With r2SCAN, we obtain for ZrWMo (Imma) a Zr 4d contribution to N(E_F) in states per eV per Zr atom of 0.42, a W 5d contribution to N(E_F) in states per eV per W atom of 0.37 and a Mo 4d contribution to N(E_F) in states per eV per Mo atom of 0.38.
With r2SCAN, we obtain for CaMg2Ga (P4/nmm) a width of the energy range where the principal components of Re ε differ in sign of 0.49 eV and an interband ε_2 averaged over 800–2500 nm of 36.
With r2SCAN+rVV10, we obtain for Sr3Po2Se (P-3m1) a ΔH_f of -1.95 eV atom⁻¹.
Calculations on Sb-121 Moessbauer spectrometry of Ba3Pt4Sb4 (Immm) with r2SCAN+rVV10 yield a mean IS (vs. InSb) of 0.54 mm/s.
Calculations on La2Ir5Ga2 (R-3m) with r2SCAN yield a bulk modulus B of 185 GPa.
Calculations on ZrSiAs (P4/nmm) with r2SCAN yield a distance between nearest silicon atoms of 2.56 Å and a first-neighbor distance r(Zr–As) of 2.74 Å.
Calculations on CrU2N3 (Immm) with r2SCAN yield a mean atomic volume of 13.0 Å³/atom.
Calculations on Er2ZrS5 (Pnma) with r2SCAN shifted to the HSE06 gap (remark: 4f levels left out) yield a calculated onset energy in excess of the band gap E_g of 0.45 eV, a direct optical absorption onset E_onset at 10 μm⁻¹ of 3.03 eV, a direct contribution to the absorption coefficient at 589 nm of 0.049 per μm and an ideal solar cell efficiency η (thickness L = 0.5 μm, direct absorption) of 10.5 %.
Calculations on CeB2C (R-3m) with r2SCAN yield a bare intraband plasma frequency ħω_p of 2.16 eV, a minimum principal-axis bare plasma energy ħω_p,min of 1.56 eV, an energy of the lowest-lying plasmon of 17.23 eV, a solar-weighted absorptance of an optically thick sample of 51 %, a daylight transmittance of a 10 nm film of 28 % and a width of the energy range where the principal components of Re ε differ in sign of 0.00 eV.
Calculations on La2CuTiSe5 (Cmc21) with r2SCAN yield a spacing between the uppermost valence band and the next one of like spin of 0.00 eV.
Calculations on VMoCr2 (F-43m) with r2SCAN yield a CIE 1976 lightness of 82, an a* value of 0.00, a CIELAB yellow-blue coordinate b* of 1 and a C*_ab of 1.
With r2SCAN, we obtain for PdCu4Zn4 (I4/mmm) a ΔH_f of -0.18 eV atom⁻¹.
Calculations on Zr2TaRh (P4/mmm) with r2SCAN yield a bare plasma frequency ω_pl of 4.71 eV, a r.m.s. Fermi speed of 4.59 ×10⁵ m/s, a figure of merit ρ_0λ of 11.1 ×10⁻¹⁶ Ω m², a lowest plasma frequency ω_p of 3.31 eV, an ω_p,max of 5.27 eV and a figure of merit ρλ along the optimal transport axis of 9.12 ×10⁻¹⁶ Ω m².
With r2SCAN, we obtain for GdYRu2Si4 (Pm) a local magnetic moment on Gd of 7.07 Bohr magnetons.
Calculations on RbMnIO6 (P312) with r2SCAN yield a m_e* in the ab plane of 1.8 m_0 and an electron m* (∥ c) of 23 m_0.
With r2SCAN+rVV10, we obtain for C8H3BrS3 (P21/c) a ΔH_f of 0.18 eV atom⁻¹.